{"formula": "amorphous TiO2 with 4.1 OH per 100 Å² of surface", "case": "full inhibitor layer of pyridine (bound by pyridine + H* → C5H6N*), 1.46 nm² supercell, coverage of 1.4 molecules/nm²", "xc": "r²SCAN+rVV10", "remark": "one more molecule would fit; one patch of a glass that a learned potential made", "average Bader charge on each molecule's largest adsorbed fragment [e]": 0.86, "shift in the slab cell's dipole moment on inhibitor coverage, relative to the uninhibited surface (positive end towards vacuum counted as positive) [e Å]": 1.18}
{"formula": "amorphous WO3 surface bearing 4.1 OH groups per square nanometer, a model of the native oxide on W metal", "case": "full inhibitor layer of pyridine (bound by pyridine + H* → C5H6N*), 1.46 nm² supercell, coverage of 1.4 molecules/nm²", "xc": "r²SCAN+rVV10", "remark": "one more molecule would fit; one patch of a glass that a learned potential made; this layer may not form", "average Bader charge on each molecule's largest adsorbed fragment [e]": 0.87, "shift in the slab cell's dipole moment on inhibitor coverage, relative to the uninhibited surface (positive end towards vacuum counted as positive) [e Å]": 1.73}